Simulation summary

Li3Tl3CdCl8 [R-3m] | r2SCAN+rVV10 | electron mass (in the ab plane) 0.42 m_e | electron mass (along c) 0.50 m_e
Zn2AsAt [I-42d] | r2SCAN+rVV10 | electron mass (in the ab plane) 0.087 m_e | electron mass (along c) 0.10 m_e
AgCuI2 [Pmn21] | r2SCAN+rVV10 | electron mass (along b) 0.18 m_e | electron mass (along c) 0.19 m_e | electron mass (along a) 0.21 m_e
Na2Si3P3 [C2/m] | DFT (r2SCAN) | electron mass (along b) 0.44 m_e | electron mass (at 10° from [101]) 2.0 m_e | electron mass (at 15° from [10−1]) 3.8 m_e
BaAl4Te7 [Pmn21] | r2SCAN+rVV10 | electron mass (along a) 0.17 m_e | electron mass (along c) 0.92 m_e | electron mass (along b) 2.0 m_e
argyrodite Cu8SiS6 | DFT (r2SCAN) | electron mass (along b) 0.29 m_e | electron mass (along a) 0.31 m_e | electron mass (along c) 0.31 m_e
Cs2Nd2PaS6 [C2/m] | r2SCAN+rVV10 | electron mass (at 17° from [101]) 0.89 m_e | electron mass (along b) 1.1 m_e | electron mass (at 6° from [10−1]) 1.6 m_e
LaPd2H3 [Cc] | DFT (r2SCAN) | electron mass (along b) 0.49 m_e | electron mass (at 4° from a) 0.59 m_e | electron mass (at 4° from the normal to the ab plane) 1.4 m_e